Calculations on Co8Ge (I4/mmm) with r²SCAN yield a states at the Fermi level per eV per atom of its element (Co 3d) of 0.60, a states at the Fermi level per eV per atom of its element (Ge 4s) of 0.046 and a states at the Fermi level per eV per atom of its element (Ge 4p) of 0.25.

Calculations on FeMn2 (C2/c) with r²SCAN yield a states at the Fermi level per eV per atom of its element (Mn 3d) of 0.44 and a states at the Fermi level per eV per atom of its element (Fe 3d) of 0.56.

With r²SCAN, we obtain for CaMgAu2Al (I-4m2) a states at the Fermi level per eV per atom of its element (Ca 3d) of 0.58, a states at the Fermi level per eV per atom of its element (Au 5d) of 0.082 and a states at the Fermi level per eV per atom of its element (Al 3p) of 0.68.

With r²SCAN, we obtain for Co2NdB2 (P2_1/c) a states at the Fermi level per eV per atom of its element (Nd 5d) of 0.35, a states at the Fermi level per eV per atom of its element (Co 3d) of 0.63 and a states at the Fermi level per eV per atom of its element (B 2p) of 0.21.

With r²SCAN, we obtain for Au5PdZr6 (C2/m) a states at the Fermi level per eV per atom of its element (Zr 4d) of 0.98, a states at the Fermi level per eV per atom of its element (Pd 4d) of 0.22 and a states at the Fermi level per eV per atom of its element (Au 5d) of 0.12.

Calculations on NbNi8 (I4/mmm) with r²SCAN yield a states at the Fermi level per eV per atom of its element (Nb 4d) of 0.30 and a states at the Fermi level per eV per atom of its element (Ni 3d) of 1.11.

With r²SCAN, we obtain for V5Cr6Mn (Cmmm) a states at the Fermi level per eV per atom of its element (V 3d) of 0.78, a states at the Fermi level per eV per atom of its element (Cr 3d) of 0.44 and a states at the Fermi level per eV per atom of its element (Mn 3d) of 0.18.

With r²SCAN, we obtain for La3PtAu2 (Immm) a states at the Fermi level per eV per atom of its element (La 5d) of 0.79, a states at the Fermi level per eV per atom of its element (La 4f) of 0.085, a states at the Fermi level per eV per atom of its element (Pt 5d) of 0.044 and a states at the Fermi level per eV per atom of its element (Au 5d) of 0.030.

With r²SCAN, we obtain for Ru3MnY2 (P6_3/mmc) a states at the Fermi level per eV per atom of its element (Y 4d) of 0.48, a states at the Fermi level per eV per atom of its element (Mn 3d) of 0.49 and a states at the Fermi level per eV per atom of its element (Ru 4d) of 0.87.

With r2SCAN+U, we obtain for TaMn6O12 (R-3) a states at the Fermi level per eV per atom of its element (Mn 3d) of 0.22, a states at the Fermi level per eV per atom of its element (Ta 5d) of 0.019 and a states at the Fermi level per eV per atom of its element (O 2p) of 0.18.

Calculations on ZrSc2 (C2/c) with r²SCAN yield a states at the Fermi level per eV per atom of its element (Sc 3d) of 0.91 and a states at the Fermi level per eV per atom of its element (Zr 4d) of 1.01.

With r2SCAN+rVV10, we obtain for Li3Pb2NpSe6 (C2/m) a states at the Fermi level per eV per atom of its element (Pb 6s) of 0.27, a states at the Fermi level per eV per atom of its element (Pb 6p) of 0.040, a states at the Fermi level per eV per atom of its element (Np 6d) of 0.13, a states at the Fermi level per eV per atom of its element (Np 5f) of 0.48 and a states at the Fermi level per eV per atom of its element (Se 4p) of 0.39.

With r²SCAN, we obtain for GaTi3C (P4/mbm) a states at the Fermi level per eV per atom of its element (Ti 3d) of 0.83, a states at the Fermi level per eV per atom of its element (Ga 4s) of 0.004, a states at the Fermi level per eV per atom of its element (Ga 4p) of 0.041 and a states at the Fermi level per eV per atom of its element (C 2p) of 0.038.

Calculations on Cu2SrAs2 (P4/nmm) with r²SCAN yield a states at the Fermi level per eV per atom of its element (Sr 4d) of 0.15, a states at the Fermi level per eV per atom of its element (Cu 3d) of 0.20, a states at the Fermi level per eV per atom of its element (As 4s) of 0.027 and a states at the Fermi level per eV per atom of its element (As 4p) of 0.48.

Calculations on Ni7Pt2Cu (P-1) with r²SCAN yield a states at the Fermi level per eV per atom of its element (Ni 3d) of 0.89, a states at the Fermi level per eV per atom of its element (Pt 5d) of 0.52 and a states at the Fermi level per eV per atom of its element (Cu 3d) of 0.20.

Calculations on Sn2Ga5In4 (P2/m) with r²SCAN yield a states at the Fermi level per eV per atom of its element (In 5s) of 0.11, a states at the Fermi level per eV per atom of its element (In 5p) of 0.26, a states at the Fermi level per eV per atom of its element (Ga 4s) of 0.090, a states at the Fermi level per eV per atom of its element (Ga 4p) of 0.27, a states at the Fermi level per eV per atom of its element (Sn 5s) of 0.076 and a states at the Fermi level per eV per atom of its element (Sn 5p) of 0.39.

Calculations on GaCuPt (P3m1) with r²SCAN yield a states at the Fermi level per eV per atom of its element (Pt 5d) of 0.26, a states at the Fermi level per eV per atom of its element (Cu 3d) of 0.077, a states at the Fermi level per eV per atom of its element (Ga 4s) of 0.070 and a states at the Fermi level per eV per atom of its element (Ga 4p) of 0.25.

With r²SCAN, we obtain for Bi2Ga3In8 (C2/m) a states at the Fermi level per eV per atom of its element (In 5s) of 0.11, a states at the Fermi level per eV per atom of its element (In 5p) of 0.29, a states at the Fermi level per eV per atom of its element (Ga 4s) of 0.086, a states at the Fermi level per eV per atom of its element (Ga 4p) of 0.30, a states at the Fermi level per eV per atom of its element (Bi 6s) of 0.046 and a states at the Fermi level per eV per atom of its element (Bi 6p) of 0.40.

With r²SCAN, we obtain for Sc2VRu3 (Cmmm) a states at the Fermi level per eV per atom of its element (Sc 3d) of 0.19, a states at the Fermi level per eV per atom of its element (V 3d) of 0.33 and a states at the Fermi level per eV per atom of its element (Ru 4d) of 0.18.

With r²SCAN, we obtain for GaZnPdRh (F-43m) a states at the Fermi level per eV per atom of its element (Rh 4d) of 0.70, a states at the Fermi level per eV per atom of its element (Pd 4d) of 0.35, a states at the Fermi level per eV per atom of its element (Zn 3d) of 0.008, a states at the Fermi level per eV per atom of its element (Ga 4s) of 0.037 and a states at the Fermi level per eV per atom of its element (Ga 4p) of 0.45.

Calculations on YNi4Al (Cmmm) with r²SCAN yield a states at the Fermi level per eV per atom of its element (Y 4d) of 0.38, a states at the Fermi level per eV per atom of its element (Ni 3d) of 0.46 and a states at the Fermi level per eV per atom of its element (Al 3p) of 0.22.

With r²SCAN, we obtain for In6RhNiBa2 (R-3m) a states at the Fermi level per eV per atom of its element (Ba 5d) of 0.20, a states at the Fermi level per eV per atom of its element (Ni 3d) of 0.23, a states at the Fermi level per eV per atom of its element (Rh 4d) of 0.27, a states at the Fermi level per eV per atom of its element (In 5s) of 0.039 and a states at the Fermi level per eV per atom of its element (In 5p) of 0.18.

Calculations on CuRu3Y4 (P4/mmm) with r²SCAN yield a states at the Fermi level per eV per atom of its element (Y 4d) of 0.35, a states at the Fermi level per eV per atom of its element (Ru 4d) of 0.36 and a states at the Fermi level per eV per atom of its element (Cu 3d) of 0.057.

Calculations on ZnMnBaP (P4/nmm) with r2SCAN+rVV10 yield a states at the Fermi level per eV per atom of its element (Ba 5d) of 0.70, a states at the Fermi level per eV per atom of its element (Mn 3d) of 0.49, a states at the Fermi level per eV per atom of its element (Zn 3d) of 0.006 and a states at the Fermi level per eV per atom of its element (P 3p) of 0.041.

Calculations on Rh2CaBaSi2 (P4mm) with r2SCAN+rVV10 yield a states at the Fermi level per eV per atom of its element (Ba 5d) of 0.70, a states at the Fermi level per eV per atom of its element (Ca 3d) of 0.42, a states at the Fermi level per eV per atom of its element (Rh 4d) of 0.23 and a states at the Fermi level per eV per atom of its element (Si 3p) of 0.27.

With r²SCAN, we obtain for Ti6SiAs2 (P-62m) a states at the Fermi level per eV per atom of its element (Ti 3d) of 0.43, a states at the Fermi level per eV per atom of its element (Si 3p) of 0.031, a states at the Fermi level per eV per atom of its element (As 4s) of 0.002 and a states at the Fermi level per eV per atom of its element (As 4p) of 0.032.

With r²SCAN, we obtain for ZnPd12Cr3 (P4/mmm) a states at the Fermi level per eV per atom of its element (Cr 3d) of 1.59, a states at the Fermi level per eV per atom of its element (Pd 4d) of 1.10 and a states at the Fermi level per eV per atom of its element (Zn 3d) of 0.008.

Calculations on Al12CuY4 (Im-3m) with r²SCAN yield a states at the Fermi level per eV per atom of its element (Y 4d) of 0.48, a states at the Fermi level per eV per atom of its element (Cu 3d) of 0.073 and a states at the Fermi level per eV per atom of its element (Al 3p) of 0.19.

With r²SCAN, we obtain for Ga2HgLi8 (R-3m) a states at the Fermi level per eV per atom of its element (Hg 5d) of 0.008, a states at the Fermi level per eV per atom of its element (Ga 4s) of 0.064 and a states at the Fermi level per eV per atom of its element (Ga 4p) of 0.79.

Calculations on Cr5Fe (Cmmm) with r²SCAN yield a states at the Fermi level per eV per atom of its element (Cr 3d) of 0.076 and a states at the Fermi level per eV per atom of its element (Fe 3d) of 0.41.

Calculations on Ga2IrRhSr (I-4m2) with r²SCAN yield a states at the Fermi level per eV per atom of its element (Sr 4d) of 0.14, a states at the Fermi level per eV per atom of its element (Rh 4d) of 0.11, a states at the Fermi level per eV per atom of its element (Ir 5d) of 0.15, a states at the Fermi level per eV per atom of its element (Ga 4s) of 0.029 and a states at the Fermi level per eV per atom of its element (Ga 4p) of 0.24.

Calculations on U4CeCN4 (R-3m) with r²SCAN yield a states at the Fermi level per eV per atom of its element (Ce 5d) of 0.36, a states at the Fermi level per eV per atom of its element (Ce 4f) of 1.47, a states at the Fermi level per eV per atom of its element (U 6d) of 0.23, a states at the Fermi level per eV per atom of its element (U 5f) of 1.53, a states at the Fermi level per eV per atom of its element (C 2p) of 0.038 and a states at the Fermi level per eV per atom of its element (N 2p) of 0.022.